First-principles data

H₃Br₄O₂Cl in P1 by DFT (r2SCAN) -> density of states effective mass of holes m_dh 4.50 mₑ, splitting between the top two valence bands at the VBM 0.26 eV, minimum splitting between the top two valence bands near the VBM 0.15 eV